DFT results

Within r²SCAN, the Li-Cu compound Li$_{6}$Cu$_{7}$ (space group R$\bar{3}$m, no. 166) is found to have a magnetic moment per atom of 0.00 μB/atom.
Within r²SCAN, the Mg-Ti-Ni compound Mg$_{3}$TiNi$_{2}$ (space group Fd$\bar{3}$m, no. 227) is found to have a magnetic moment per atom of 0.00 μB/atom.
Within r2SCAN+rVV10, α-quartz silica is found to have a magnetic moment per atom of 0.00 μB/atom.
Sc3Ti4WN8 (space group Cm) was studied in r²SCAN, where its magnetic moment per atom equals 0.00 μB/atom.
Within HSE, Li$_{10}$BaLa$_{4}$Al$_{4}$SiO$_{20}$ (space group I$\bar{4}$2m, no. 121) is found to have a magnetic moment per atom of 0.00 μB/atom.
monoclinic magnesium tungstate was studied in r2SCANh, where its magnetic moment per atom equals 0.00 μB/atom.
Within HSE, the hafnium zirconium oxide Hf$_{2}$ZrO$_{6}$ (space group P2$_{1}$/c, no. 14) is found to have a magnetic moment per atom of 0.00 μB/atom.
Within r2SCAN+U+rVV10, β-nickel hydroxide is found to have a magnetic moment per atom of 0.00 μB/atom.
Within r2SCAN+D4, ScGeTe3 (space group R-3) is found to have a magnetic moment per atom of 0.00 μB/atom.
Hg$_{18}$GeS$_{20}$ (space group P$\bar{4}$2m, no. 111) was studied in r2SCAN+rVV10, where its magnetic moment per atom equals 0.00 μB/atom.
Within r²SCAN, the hafnium titanium nitride Hf$_{5}$TiN$_{5}$ (space group C2/m, no. 12) is found to have a magnetic moment per atom of 0.00 μB/atom.
Ni$_{9}$Ge$_{4}$B$_{2}$ (space group I$\bar{4}$2m, no. 121) was studied in r²SCAN, where its magnetic moment per atom equals 0.00 μB/atom.
Within r²SCAN, TmCo2Si2 (space group I4/mmm) (remark: 4f moments left out) is found to have a magnetic moment per atom of 0.00 μB/atom.
Within optB86b-vdW, the Cu-Zn compound Cu$_{4}$Zn (space group I4/mmm, no. 139) is found to have a magnetic moment per atom of 0.00 μB/atom.
ordered Na$_{0.75}$Li$_{0.25}$F (space group Pm$\bar{3}$m, no. 221) was studied in HSEsol, where its magnetic moment per atom equals 0.00 μB/atom.
Sr$_{23}$HgSi$_{8}$O$_{40}$ (space group P2, no. 3) was studied in r²SCAN, where its magnetic moment per atom equals 0.00 μB/atom.
Within r²SCAN, the Co-Ir compound Co$_{16}$Ir$_{3}$ (space group P$\bar{3}$m1, no. 164) (remark: the magnetic order is undecided) is found to have a magnetic moment per atom of 1.60 μB/atom.
Within r²SCAN, Zr$_{3}$NbMoMnGe$_{3}$ (space group Imm2, no. 44) is found to have a magnetic moment per atom of 0.01 μB/atom.
Within r2SCAN+rVV10, Ga$_{2}$SiTe (space group I$\bar{4}$2d, no. 122) is found to have a magnetic moment per atom of 0.00 μB/atom.
the magnesium cadmium oxide MgCd$_{2}$O$_{3}$ (space group Immm, no. 71) was studied in r²SCAN, where its magnetic moment per atom equals 0.00 μB/atom.
Within r²SCAN, the bismuth scandium nitride Bi$_{3}$Sc$_{9}$N$_{8}$ (space group P$\bar{3}$m1, no. 164) is found to have a magnetic moment per atom of 0.00 μB/atom.
Within r²SCAN, the titanium tantalum zinc carbide TiTa$_{2}$ZnC$_{2}$ (space group P6$_{3}$/mmc, no. 194) is found to have a magnetic moment per atom of 0.00 μB/atom.
Mg$_{2}$ZnTe$_{3}$O$_{12}$ (space group P2/c, no. 13) was studied in HSE, where its magnetic moment per atom equals 0.00 μB/atom.
the chromium tungsten nitride CrW$_{2}$N$_{3}$ (space group Cmcm, no. 63) was studied in r²SCAN (remark: the magnetic order is undecided), where its magnetic moment per atom equals 0.00 μB/atom.
Within r²SCAN, yttrium orthoaluminate (YAlO$_{3}$) (space group P6$_{3}$cm, no. 185) is found to have a magnetic moment per atom of 0.00 μB/atom.
monocalcium aluminate (CaAl$_{2}$O$_{4}$) (space group P6$_{3}$, no. 173) was studied in r²SCAN, where its magnetic moment per atom equals 0.00 μB/atom.
the nickel aluminum titanium oxide NiAl$_{2}$TiO$_{6}$ (space group R3, no. 146) was studied in r2SCAN+U (remark: the magnetic order is undecided), where its magnetic moment per atom equals 0.20 μB/atom.
Within r²SCAN, the Ca-Pd-Al compound CaPd$_{4}$Al (space group P4/mmm, no. 123) is found to have a magnetic moment per atom of 0.00 μB/atom.
Within r²SCAN, yttrium metaborate (YB$_{3}$O$_{6}$) (space group C2, no. 5) is found to have a magnetic moment per atom of 0.00 μB/atom.
Within GGA-PBEsol, vanadium monosulfide (VS) (space group Pmmn, no. 59) is found to have a magnetic moment per atom of 0.00 μB/atom.
Cu$_{3}$ZnInSnO$_{6}$ (space group P$\bar{6}$c2, no. 188) was studied in HSE, where its magnetic moment per atom equals 0.00 μB/atom.
the platinum iridium oxide PtIrO$_{4}$ (space group Cmmm, no. 65) was studied in r²SCAN (remark: the magnetic order is undecided), where its magnetic moment per atom equals 0.00 μB/atom.